DFT results

Task: estimate the r²SCAN result for an O atom (bonded to 3 Zn; to 4 Zn without the defect; 2.88 Å from the defect) at interstitial H (charge +1; as a hydroxyl; nearest metals Zn at 2.3 Å, Zn at 2.4 Å, Ga at 2.5 Å, Zn at 2.5 Å and Zn at 2.6 Å) in amorphous gallium zinc oxide with an atomic Ga:Zn ratio of 1:2 (remark: such values missed their lab check; a learned potential made the glass).
Answer: oxygen-17 quadrupolar coupling C_Q 4.00 MHz and quadrupole asymmetry parameter η 0.81

Task: estimate the r2SCAN with semicore states result for an O atom (bonded to 4 In at 2.15 to 2.32 Å) in amorphous InGaZnO_x (In/Ga/Zn molar ratio 10/1/1) (defect-free, quenched sample 2) (remark: such values missed their lab check; a learned potential made the glass).
Answer: oxygen-17 quadrupolar coupling C_Q 1.73 MHz

Q: What does LAK on r2SCAN geometries give for an O atom (bonded to 3 In and 1 Zn; 2.64 Å from the defect) at interstitial H (charge -1; as H on metal; nearest metals In at 1.8 Å, Ga at 2.4 Å, In at 2.6 Å, In at 3.2 Å and Zn at 3.4 Å) in amorphous InGaZnO_x (In/Ga/Zn molar ratio 2/1/1) (remark: such values missed their lab check; a learned potential made the glass; usually not the lowest form at this charge; includes a lasting rearrangement of the glass)?
A: The oxygen-17 quadrupolar coupling C_Q is -2.13 MHz.

Q: What does r²SCAN give for an O atom (bonded to 2 Ga and 1 Zn; 2.95 Å from the defect) at interstitial H (charge +1; as a hydroxyl; nearest metals Ga at 2.3 Å, Ga at 2.3 Å, Zn at 2.4 Å, Zn at 2.5 Å and In at 2.6 Å) in amorphous In-Ga-Zn oxide (In:Ga:Zn = 2:2:1) (remark: such values missed their lab check; a learned potential made the glass; includes a lasting rearrangement of the glass)?
A: The oxygen-17 quadrupolar coupling C_Q is 6.59 MHz and the quadrupole asymmetry parameter η is 0.69.